Calculated properties

## MgZn2O3 [Cm]
PBE+D3 results
remark: doubtful: it includes the strain energy of another functional's geometry
total-energy difference E − E(ordered Imm2): 0.514 meV atom⁻¹

## NaLaZr2O6 [Pmma], ordered, space group Pmma, 67% unlike pairs
DFT-LDA results
remark: doubtful: it includes the strain energy of another functional's geometry
total-energy difference E − E(ordered Imm2): -11.42 meV atom⁻¹

## GaScAl2O6 [Pmma], ordered, space group Pmma, 33% unlike pairs
HSEsol results
remark: doubtful: it includes the strain energy of another functional's geometry
total-energy difference E − E(ordered Imm2): -2.732 meV atom⁻¹

## Ga2AlP3 [Cc]
PET-OMat-S+D3(BJ) (machine-learned potential) results
total-energy difference E − E(ordered Imm2): 0.050 meV atom⁻¹

## Sn2SiGeO8 [Immm]
r²SCAN results
total-energy difference E − E(ordered Imm2): 0.813 meV atom⁻¹

## In2GaP3 [Cm], Cm site ordering
WC results
remark: doubtful: it includes the strain energy of another functional's geometry
total-energy difference E − E(ordered Imm2): 6.107 meV atom⁻¹

## Ga3PAs2 [Cc]
GGA-PBEsol results
total-energy difference E − E(ordered Imm2): -0.609 meV atom⁻¹

## LaLuAl2O6 [Pmma], Pmma order with 67% unlike pairs
r²SCAN+rVV10 results
remark: doubtful: it includes the strain energy of another functional's geometry
total-energy difference E − E(ordered Imm2): 12.62 meV atom⁻¹

## BaSrZr2O6 [P4/mmm], P4/mmm order with 33% unlike pairs
GGA-PBE results
remark: doubtful: the cells may differ in a second way, such as a distortion that only some of them made, so their differences needn't come from the stated change
total-energy difference E − E(ordered Imm2): 9.941 meV atom⁻¹